[a mean-field microkinetic model on rev-vdW-DF2 (worse than guessing on published processes)] three-step thermal ALD of Ru on the Ru(0001) surface with sequential RuCl4, NH3 and H2 exposures, doses: 10 Pa for 2 s then 100 Pa for 10 s then 100 Pa for 10 s, with 5 s purges (remark: this model missed its lab check; by-products leave only because the model's crowding weakens their binding; unlimited, CVD-like growth from an endless supply of gas): net Ru growth per cycle at 300 °C = 2.4 atoms/nm²